Simulation summary

Zn2Mg6BN in #123, neutral vacancy on the zinc sublattice (V_Zn), 40-site supercell, all Δμ = 0 relative to the elemental phases by PET-OMat-S (machine-learned potential) → formation energy 0.47 eV
alpha-cristobalite SiO2 in P41212, neutral Si vacancy, 24-atom cell, O-rich by DFT (PBE) (remark: doubtful: it includes the strain energy of another functional's geometry) → formation energy 7.12 eV
AlInMgO4 in #160, neutral indium antisite on the magnesium site (In_Mg), 28-site supercell, all Δμ = 0 relative to the elemental phases by PET-OMat-S (machine-learned potential) → formation energy 4.24 eV
B6P (boron subphosphide) in #166, neutral boron antisite on the phosphorus site (B_P), phosphorus-rich, 28 atoms/cell by WC (remark: doubtful: it includes the strain energy of another functional's geometry) → formation energy 4.17 eV
TaWTe4 in P-6m2, neutral Te vacancy (next to 3 W), 24-atom cell, from the pure elements by MACE-MPA-0 (machine-learned potential) (remark: doubtful: it includes the strain energy of another functional's geometry) → formation energy 2.39 eV
Si2CGe in #156, neutral vacancy on the silicon sublattice (V_Si) (site 2 of 4), 32-site supercell, all Δμ = 0 relative to the elemental phases by DFT (PBEsol) → formation energy 0.34 eV
2H-TaS2 in P63/mmc, neutral Ta vacancy, 24-atom cell, Ta-rich by rev-vdW-DF2 → formation energy 5.50 eV
O1-nickel dioxide, neutral vacancy on the nickel sublattice (V_Ni), nickel-rich, 27 atoms/cell by r²SCAN+rVV10 → formation energy 7.54 eV
SnLiSc in #216, neutral vacancy on the tin sublattice (V_Sn), 24-site supercell, all Δμ = 0 relative to the elemental phases by DFT (PBE) → formation energy 3.37 eV
Zn3Hg2S4Se in #8, neutral zinc antisite on the mercury site (Zn_Hg) (next to 4 S), 30-site supercell, all Δμ = 0 relative to the elemental phases by DFT (PBE) (remark: doubtful: it includes the strain energy of another functional's geometry) → formation energy -1.64 eV
Ni3Mg2P in #166, neutral phosphorus antisite on the magnesium site (P_Mg), 24-site supercell, all Δμ = 0 relative to the elemental phases by DFT (PBEsol) (remark: doubtful: it includes the strain energy of another functional's geometry) → formation energy 0.86 eV
L12 AuCu3, neutral gold antisite on the copper site (Au_Cu), copper-rich, 32 atoms/cell by vdW-DF-cx (remark: doubtful: it includes the strain energy of another functional's geometry) → formation energy 0.30 eV
InGaZnO4 (IGZO) in #160, neutral indium antisite on the gallium site (In_Ga), 28-site supercell, all Δμ = 0 relative to the elemental phases by PBE+D3(BJ) (remark: doubtful: it includes the strain energy of another functional's geometry) → formation energy 1.74 eV
In4Se3S in #156, neutral sulfur antisite on the selenium site (S_Se) (site 2 of 3), 32-site supercell, all Δμ = 0 relative to the elemental phases by PBEsol+D3(BJ) (remark: doubtful: it includes the strain energy of another functional's geometry) → formation energy -0.27 eV
InAl2AsSb2 in I-4m2, neutral As vacancy, 30-atom cell, from the pure elements by SevenNet-0 (machine-learned potential) → formation energy 2.91 eV
Cr4S3Se3 in R3, neutral Cr vacancy (site 1 of 4), 30-atom cell, from the pure elements by r2SCAN meta-GGA → formation energy 4.31 eV